First-principles data

With r²SCAN, we obtain for an O atom (of a hydroxyl; neighbours Ga at 1.81 Å (which has 4 O), Zn at 1.98 Å (4 O); H at 0.966 Å; 0.97 Å from the defect) at interstitial H (charge +1; as a hydroxyl; nearest metals Ga at 2.4 Å, Zn at 2.6 Å, Ga at 3.2 Å, In at 3.2 Å and Ga at 3.4 Å) in low-density amorphous structure of InGaZnO4 at 4.75 grams per cubic centimetre (remark: not checked against measurements; a learned potential made the glass; includes a lasting rearrangement of the glass; without the cell's charged background, about 0.2 eV higher per unit of positive charge; with the core hole its sign may differ) an O 1s binding energy shift in the initial-state approximation, relative to the O mean in the pristine film of 0.60 eV and an initial-state O 1s core-level shift (CLS) from the same atom's binding energy in the pristine structure of 1.44 eV.
With r²SCAN, we obtain for an O atom (bonded to 1 In, 2 Ga and 1 Zn; 2.60 Å from the defect) at an O vacancy (charge +2; the missing O was bonded to 1 In, 1 Ga and 1 Zn; nearest metals Zn at 1.7 Å, Ga at 2.0 Å, In at 2.3 Å, Ga at 2.6 Å and Ga at 2.8 Å) in non-crystalline In–Ga–Zn oxide with [In]:[Ga]:[Zn] = 1:3:2 (remark: not checked against measurements; a learned potential made the glass; without the cell's charged background, about 0.2 eV higher per unit of positive charge; with the core hole its sign may differ) an O 1s binding energy shift in the initial-state approximation, relative to the O mean in the pristine film of 0.84 eV and an initial-state O 1s core-level shift (CLS) from the same atom's binding energy in the pristine structure of 0.84 eV.
Calculations on an O atom (bonded to 2 In and 1 Ga; to 2 In and 2 Ga without the defect; 3.36 Å from the defect) at interstitial H (charge -1; as a hydroxyl; nearest metals Ga at 2.4 Å, Ga at 2.5 Å, Ga at 2.5 Å, Ga at 2.8 Å and In at 2.9 Å) in amorphous InGaO_x (In/Ga = 1/1) with r²SCAN (remark: not checked against measurements; a learned potential made the glass; it may ionize in a larger cell; metals trap two of the electrons, and in HSE06 such forms are almost never as stable as charge +1; includes a lasting rearrangement of the glass; without the cell's charged background, about 0.2 eV higher per unit of positive charge; with the core hole its sign may differ) yield an O 1s binding energy shift in the initial-state approximation, relative to the O mean in the pristine film of -0.66 eV and an initial-state O 1s core-level shift (CLS) from the same atom's binding energy in the pristine structure of -0.80 eV.
Calculations on an O atom (bonded to 1 In and 2 Ga; to 1 In and 3 Ga without the defect; 2.33 Å from the defect) at an O vacancy holding one H (charge -1; as H on metal; the missing O was bonded to 2 In and 1 Ga; nearest metals In at 2.0 Å, In at 2.3 Å, Ga at 2.4 Å, Ga at 3.0 Å and Zn at 3.5 Å) in amorphous In-Ga-Zn oxide (In:Ga:Zn = 3:1:2) with r²SCAN (remark: not checked against measurements; a learned potential made the glass; metals trap two of the electrons, and in HSE06 such forms are almost never as stable as charge +1; without the cell's charged background, about 0.2 eV higher per unit of positive charge; with the core hole its sign may differ) yield an O 1s binding energy shift in the initial-state approximation, relative to the O mean in the pristine film of -0.25 eV and an initial-state O 1s core-level shift (CLS) from the same atom's binding energy in the pristine structure of 0.09 eV.
With r²SCAN, we obtain for an O atom (bonded to 4 In; 3.18 Å from the defect) at interstitial H (charge +1; as a hydroxyl; nearest metals In at 2.4 Å, In at 2.6 Å, Ga at 2.6 Å, Ga at 2.6 Å and Zn at 2.7 Å) in non-crystalline In–Ga–Zn oxide with [In]:[Ga]:[Zn] = 3:2:1 (remark: not checked against measurements; a learned potential made the glass; without the cell's charged background, about 0.2 eV higher per unit of positive charge; with the core hole its sign may differ) an O 1s binding energy shift in the initial-state approximation, relative to the O mean in the pristine film of -0.31 eV and an initial-state O 1s core-level shift (CLS) from the same atom's binding energy in the pristine structure of -0.01 eV.
With r²SCAN, we obtain for an O atom (bonded to 2 In and 1 Zn; to 3 In and 1 Zn without the defect; 3.67 Å from the defect) at interstitial H (charge -1; as a hydroxyl; nearest metals Zn at 2.5 Å, Zn at 2.6 Å, Ga at 2.7 Å, In at 2.8 Å and Ga at 3.0 Å) in amorphous In-Ga-Zn oxide (In:Ga:Zn = 2:1:1) (remark: not checked against measurements; a learned potential made the glass; the structure isn't a minimum in HSE06; metals trap two of the electrons, and in HSE06 such forms are almost never as stable as charge +1; includes a lasting rearrangement of the glass; without the cell's charged background, about 0.2 eV higher per unit of positive charge; with the core hole its sign may differ) an O 1s binding energy shift in the initial-state approximation, relative to the O mean in the pristine film of -0.46 eV and an initial-state O 1s core-level shift (CLS) from the same atom's binding energy in the pristine structure of -0.21 eV.
With r²SCAN, we obtain for an O atom (bonded to 2 In and 1 Ga; 3.39 Å from the defect) at an O vacancy holding two H (charge +2; as one H on metal and a hydroxyl; the missing O was bonded to 3 In and 1 Zn; nearest metals In at 2.0 Å, In at 2.5 Å, In at 2.6 Å, Zn at 2.6 Å and In at 3.6 Å) in non-crystalline In–Ga–Zn oxide with [In]:[Ga]:[Zn] = 5:1:3 (remark: not checked against measurements; a learned potential made the glass; without the cell's charged background, about 0.2 eV higher per unit of positive charge; with the core hole its sign may differ) an O 1s binding energy shift in the initial-state approximation, relative to the O mean in the pristine film of -0.26 eV and an initial-state O 1s core-level shift (CLS) from the same atom's binding energy in the pristine structure of 0.32 eV.
Calculations on an O atom (bonded to 2 Ga and 1 Zn; 3.90 Å from the defect) at interstitial H (charge +1; as a hydroxyl; nearest metals Ga at 2.4 Å, Zn at 2.4 Å, Zn at 2.6 Å, Ga at 3.2 Å and Zn at 3.4 Å) in non-crystalline In–Ga–Zn oxide with [In]:[Ga]:[Zn] = 1:3:6 with r²SCAN (remark: not checked against measurements; a learned potential made the glass; without the cell's charged background, about 0.2 eV higher per unit of positive charge; with the core hole its sign may differ) yield an O 1s binding energy shift in the initial-state approximation, relative to the O mean in the pristine film of 0.17 eV and an initial-state O 1s core-level shift (CLS) from the same atom's binding energy in the pristine structure of 0.17 eV.